First-principles data

[LAK on r2SCAN geometries] amorphous indium gallium oxide with an atomic In:Ga ratio of 3:1, O atom (bonded to 3 In and 1 Ga; 2.56 Å from the defect) at interstitial H (charge -1; as H on metal; nearest metals In at 1.8 Å, In at 1.9 Å, In at 2.9 Å, In at 3.2 Å and In at 3.3 Å) (remark: such values missed their lab check; a learned potential made the glass; usually not the lowest form at this charge): nuclear quadrupole coupling constant C_Q of ¹⁷O = 2.65 MHz
[PBEsol ΔSCF on HSE06 geometries] heterostructure of SiO2 on 4H-SiC with (1-100) substrate orientation, C atom (bonded to 4 Si at 1.86 to 1.95 Å; 3.1 Å from the defect's centre; 3.7 Å into the 4H-SiC from the interface) at a C vacancy (charge +2; 5.6 Å into the 4H-SiC from the interface) in a stack (remark: atoms' shifts narrowly missed their lab check; one small model of the interface): C 1s chemical shift relative to the same atom in the absence of the defect = 0.82 eV, initial-state component of the C 1s CLS vs. the same atom in the defect-free cell = 0.95 eV, final-state component of the C 1s CLS vs. the same atom in the defect-free cell = -0.13 eV
[r2SCAN with half a core hole] In2O3 (amorphous), O atom (of a hydroxyl; neighbours In at 2.12 Å (which has 5 O), In at 2.19 Å (6 O); H at 0.988 Å; 0.99 Å from the defect) at interstitial H (charge +1; as a hydroxyl; nearest metals In at 2.5 Å, In at 2.6 Å, In at 2.7 Å, In at 2.8 Å and In at 3.0 Å) (remark: such values missed their lab check; a learned potential made the glass): ΔE_onset (O K-edge XAS, relative to the same atom without the defect) = 2.52 eV, E_centroid(with defect) − E_centroid(without defect) for the same atom's O K-edge absorption = 1.61 eV
[rev-vdW-DF2] Cu(hfac)(cod) adsorbed on Al-terminated θ-CuAl2(001) precovered with 21.9 Cu per nm², 1.83 nm² cell, cod: 1,5-cyclooctadiene, hfac: hexafluoroacetylacetonate (remark: the surface itself rearranges; the layer rearranges into a lower form than its reference; an adsorbed state may be short-lived; it may split as it lands; the layer is metastable): Cu-O bond length of the adsorbed species = 2.12 Å, longest C-F bond length in the adsorbate = 1.37 Å